Simulation summary

compound & system & method & remark & result \\
\hline
elementary step CH2CHCHCH* + O* → CH2CHCCH* + OH* on Rh(100) & - & rev-vdW-DF2 & not checked against measurements & energy change of the surface reaction, each species adsorbed on its own -0.37 eV \\
clean AlN(000-1) surface with aluminum adatoms in a (2×2) arrangement & reaction CBr4(g) → CBr3* + Br* (dissociative adsorption; CBr3 goes to the Al adatom and Br to the N rest atom) at an adatom and the nearest rest atom (bare Al and bare N), 1.00 nm² cell & r2SCAN+rVV10 & not checked against measurements & ΔE_rxn from the separated reactants to the product -2.61 eV \\
Al(N(CH3)2)Cl* → Al(N(CH3)2)* + Cl* on the Al/Ru-terminated RuAl(110) surface & - & RPBE//rev-vdW-DF2 & this method puts whole depositions too far uphill & energy change of the surface reaction, each species adsorbed on its own 0.10 eV \\
reaction O2* → 2 O* on Ru(0001) precovered with 3.1 Me-amd per nm² & 1.59 nm² cell, Me-amd: N,N'-dimethylacetamidinate & rev-vdW-DF2 & not checked against measurements & energy change of the surface reaction, each species adsorbed on its own -3.45 eV \\
reaction HMe-amd* → Me-amd* + H* on Al-terminated Ni2Al3(10-11) & HMe-amd: N,N'-dimethylacetamidine, Me-amd: N,N'-dimethylacetamidinate & rev-vdW-DF2 & not checked against measurements & energy change of the surface reaction, each species adsorbed on its own -0.52 eV \\
reaction H2* + Br* → HBr* + H* on Sc/Si-terminated ScSi(010) (axes c < a < b) & - & optB88-vdW//rev-vdW-DF2 & not checked against measurements & energy change of the surface reaction, each species adsorbed on its own 2.10 eV \\
SiCl3I(ads) → SiCl3(ads) + I(ads) on Ti5Si3(0001) with mixed Si/Ti termination & - & r2SCAN+rVV10//rev-vdW-DF2 & not checked against measurements; run without spin, with rev-vdW-DF2's change with spin added; the program warned about an electronic state & energy change of the surface reaction, each species adsorbed on its own -2.68 eV \\
reaction CO* → C* + O* on Al-terminated γ-TiAl(110) precovered with 13.9 N per nm² & 1.37 nm² cell & optB88-vdW//rev-vdW-DF2 & not checked against measurements; the surface itself rearranges; the layer rearranges into a higher form than its reference, and a lower one may exist; the layer rearranges into a lower form than its reference; an adsorbed state may be short-lived; the layer has a lower arrangement that the search missed; may include a further rebuilding of the surface & energy change of the surface reaction, each species adsorbed on its own -2.31 eV \\
B/P co-doped amorphous silica (3 B and 2 P per 14 Si, Si28B6P4O75 supercell) & reaction B-O + HBr → B-Br + H-O of one molecule with one B-O bond, mean over 3 typical bonds & r2SCAN+rVV10 & this method missed its lab check on reaction energies; the glass is a bond-switching model; at some sites the attacked bond doesn't fully break & reaction energy relative to the gas-phase molecule and the pristine glass (negative = exothermic) 0.68 eV \\
amorphous Zr2Al2O7 & reaction Zr-O + HBr → Zr-Br + H-O of one molecule with one Zr-O bond, lowest found in a search over such bonds & r2SCAN+rVV10 & this method missed its lab check on reaction energies; a learned potential made the glass; the search is unsure in glasses with a metal; the attacked bond doesn't fully break & reaction energy relative to the gas-phase molecule and the pristine glass (negative = exothermic) -0.21 eV \\
SiH2I(ads) → SiH2(ads) + I(ads) on CoSi2(110) with mixed Co/Si termination & - & optB88-vdW//rev-vdW-DF2 & not checked against measurements & energy change of the surface reaction, each species adsorbed on its own -0.16 eV \\
otherwise clean GaAs(001)-β2(2×4) & reaction C2H5* + H* → C2H6(g) (recombinative desorption) at a threefold atom at the trench's edge and the dimer atom that it bears (Ga-C2H5 and As-H), 2.55 nm² cell & r2SCAN+rVV10 & not checked against measurements; the surface rearranged as it relaxed & reaction energy including product desorption 0.08 eV; energy change of reaction up to the adsorbed products -0.23 eV; desorption energy of the volatile product 0.31 eV \\
the reaction Si2H6* + Cl* → SiH3SiH2* + HCl* on Ru/Si-terminated CsCl-type RuSi(110) precovered with 7.2 Cl per nm² & 0.97 nm² cell & r2SCAN+rVV10//rev-vdW-DF2 & not checked against measurements; the surface itself rearranges; the layer rearranges into a higher form than its reference, and a lower one may exist; an adsorbed state may be short-lived; an adsorbate has partly split & energy change of the surface reaction, each species adsorbed on its own 0.51 eV \\
bond cleavage in HCOOH* to yield CHOH* and O* on Mo(321) with an acetylacetonate adlayer of 1.8 ligands nm⁻² & 1.67 nm² cell, acac: acetylacetonate & RPBE//rev-vdW-DF2 & not checked against measurements; the layer has a lower arrangement that the search missed & energy change of the surface reaction, each species adsorbed on its own -1.01 eV \\
elementary step CHCCHC* → CCHC* + CH* on Ir(111) at an O precoverage of 5.8 nm⁻² & 1.03 nm² cell & rev-vdW-DF2 & not checked against measurements & energy change of the surface reaction, each species adsorbed on its own 0.08 eV \\
reaction Zr(cyclo[C(CH2)CHCHCHCH])* → Zr* + cyclo[C(CH2)CHCHCHCH]* on Al-terminated D023-ZrAl3(110) & - & rev-vdW-DF2 & this method puts whole depositions too far uphill & energy change of the surface reaction, each species adsorbed on its own 1.98 eV \\
bare Pt(111) surface & reaction SiH2Cl* → SiH2* + Cl* (further dissociation; following SiH2Cl2 → SiH2Cl* + Cl*; the grafted Si is bonded to one Pt of the surface), 1.07 nm² cell & r2SCAN+rVV10 & not checked against measurements; its electronic state is in doubt & Δ_rE 0.06 eV; reaction energy to the product at the most stable site found -0.05 eV \\
Hf(N(CH3)2)3 → Hf(N(CH3)2)2 + N(CH3)2 (all species adsorbed, HfN(100), Hf/N termination) & - & optB88-vdW//rev-vdW-DF2 & this method puts whole depositions too far uphill & energy change of the surface reaction, each species adsorbed on its own 0.07 eV \\
(100) surface of Si0.5Ge0.5 in the 2×1 reconstruction with one Cl at each end of every dimer & etch step (*Si)SiCl3 → *SiCl + SiCl2(g) (SiCl2 leaving; once the site has reacted with 2 HCl), at the Si that starts bonded to Cl at 2.04, Cl at 2.04, Cl at 2.04 and Si at 2.38 Å, whose 2.04 Å bond breaks, whose 2.38 Å bond breaks, 1.22 nm² cell & r2SCAN+rVV10 & this method missed its lab check on desorption; includes the strain of a crowded layer; may include the relief of strain in an etched pit; one random arrangement of the alloy & energy change on reaction to the separated products 1.57 eV; E_des of the gaseous product 0.33 eV \\
otherwise H-covered Ge(001)-2×1 & reaction F* + H* → HF(g) (recombinative desorption) at the two atoms of one dimer (Ge-F and Ge-H), 2.56 nm² cell & r2SCAN+rVV10 & not checked against measurements & reaction energy including product desorption 1.80 eV; energy change of reaction up to the adsorbed products 1.49 eV; desorption energy of the volatile product 0.31 eV \\
reaction SiICH3* → CH3* + SiI* on Si/Ti-terminated C54-TiSi2(131) (axes a < b < c) & - & RPBE//rev-vdW-DF2 & not checked against measurements & energy change of the surface reaction, each species adsorbed on its own -0.20 eV \\
NH2/NH-terminated a-Si3N4 (4.3 NH2 nm⁻², 4.3 NH nm⁻²) & etch step (*N)3SiF + HF(g) → (*N)2SiF2 + *NH (HF breaking the Si-N back bond, with a neighbouring group of the surface as the proton's relay), at the Si that starts bonded to F at 1.61, N at 1.74, N at 1.74 and N at 1.75 Å, whose 1.74 Å bond breaks, 1.16 nm² cell & RPBE//r2SCAN+rVV10 & not checked against measurements; its edge-sharing tetrahedra may be unusually reactive; one patch of a glass that a learned potential made; one site of one small amorphous model; the surface is metastable, as it has a lower form & reaction energy ΔE_r (product relative to isolated reactants) -0.60 eV \\
the reaction Al(N(CH3)2)2(dmap)* → Al(N(CH3)2)2* + dmap* on Al/Cu-terminated η2-CuAl(001) (axes b < c < a) & dmap: 1-dimethylamino-2-propoxide & rev-vdW-DF2 & this method puts whole depositions too far uphill & energy change of the surface reaction, each species adsorbed on its own 0.06 eV \\
porous organosilicate glass (SiCOH) with two methyl groups to three Si (modelled as Si27C18O45H54) & reaction Si-CH3 + HBr → Si-Br + CH4 of one molecule with one Si-CH3 bond, at one 1.84 Å bond picked for a low transition state, with the attacked Si bonded to 3 O and 1 C, and the leaving C to 3 H and 1 Si at angles of 111°, 111° and 112° to the bond & rev-vdW-DF2 on r2SCAN+rVV10 geometries & the same calculation in r2SCAN+rVV10 missed its lab check on reaction energies; the glass is a bond-switching model & reaction energy ΔE (from the isolated molecule and bare glass, byproduct released as gas, negative if favorable) -0.98 eV \\
(110)-oriented GaSb with a clean surface & etch step (*Sb)2(*SbH)GaCl → the surface without it + GaCl(g) (GaCl leaving; once the site has reacted with 1 HCl), 1.58 nm² cell & r2SCAN+rVV10 & not checked against measurements & ΔE to the separated products 2.18 eV; energy to desorb the gaseous product 1.11 eV \\
OH-covered wurtzite ZnO(0001) with 5.6 bridging OH groups per nm² & reaction O-H* + In(acac)3 → O-In(acac)2* + Hacac (first ligand exchange), 1.08 nm² cell & rev-vdW-DF2//r2SCAN+rVV10 & not checked against measurements; the polar slab has an unscreened field & E_rxn (separated products vs. separated reactants) -0.54 eV; E_rxn at the most stable site found (separated products vs. separated reactants) -0.73 eV; ΔE_rxn from the separated reactants to the adsorbed products, prior to desorption -1.47 eV; desorption energy of the volatile product 0.93 eV \\
hydrogenated amorphous silicon carbide (SiC:H) with 42% H (modelled as Si40C44H60) & reaction Si-C + H2S → Si-SH + H-C of one molecule with one Si-C bond, at one 1.89 Å bond picked for a low product, with the attacked Si bonded to 4 C, and the leaving C to 1 H and 3 Si at angles of 84°, 113° and 116° to the bond & PBE0-D3(BJ) on r2SCAN+rVV10 geometries & the same calculation in r2SCAN+rVV10 missed its lab check on reaction energies; the glass is a bond-switching model & reaction energy relative to the gas-phase molecule and the pristine glass (negative = exothermic) -1.21 eV \\
borosilicate glass (Si30B8O72 model, Si:B = 15:4) & reaction B-O + HCl → B-Cl + H-O of one molecule with one B-O bond, at one 1.37 Å bond picked as typical, with the attacked B bonded to 3 O, and the leaving O to 1 B and 1 Si at an angle of 131° to the bond & PBE0-D3(BJ) on r2SCAN+rVV10 geometries & the same calculation in r2SCAN+rVV10 missed its lab check on reaction energies; the glass is a bond-switching model & reaction energy relative to the gas-phase molecule and the pristine glass (negative = exothermic) 0.54 eV \\
SiICH2CHCH2_ad → CH2CHCH2_ad + SiI_ad on NiSi(010) (Ni/Si-term., b < a < c) & - & r2SCAN+rVV10//rev-vdW-DF2 & not checked against measurements & energy change of the surface reaction, each species adsorbed on its own -0.02 eV \\
SiH2I2* → SiH2I* + I* on F-precovered, Si-terminated tetragonal MoSi2(112) (14.5 F/nm²) & 1.24 nm² cell & r2SCAN+rVV10//rev-vdW-DF2 & not checked against measurements; the surface itself rearranges; an adsorbed state may be short-lived; the layer rearranges into a higher form than its reference, and a lower one may exist; the layer has a lower arrangement that the search missed; may include a further rebuilding of the surface & energy change of the surface reaction, each species adsorbed on its own -0.27 eV \\
hydroxylated (010) surface of β-Ga2O3 with terminal and bridging OH densities of 5.8 and 5.8 nm⁻², respectively & reaction O-H* + O-Ga(OH)2* → (O)2Ga(OH)* + H2O (condensation; following O-H* + GaMe3 → O-GaMe2* + CH4 and then O-GaMe2* + H2O → O-GaMe(OH)* + CH4 and then O-GaMe(OH)* + H2O → O-Ga(OH)2* + CH4; the grafted Ga is bonded to one O and one OH of the surface), 1.37 nm² cell & r2SCAN+rVV10 & not checked against measurements & reaction energy to the separated products at the best site found 1.19 eV \\
reaction Al(Me-amd)I* → AlI* + Me-amd* on Al/Cu-terminated θ-CuAl2(101) & Me-amd: N,N'-dimethylacetamidinate & optB88-vdW//rev-vdW-DF2 & this method puts whole depositions too far uphill & energy change of the surface reaction, each species adsorbed on its own 0.34 eV \\